DFT results

We ran GGA-PBE on the (112̄0) AlGa₂P₃ surface in P3m1, trigonal (d_slab = 3.9 Å) and found that its VBM depth below vacuum is 5.7 eV.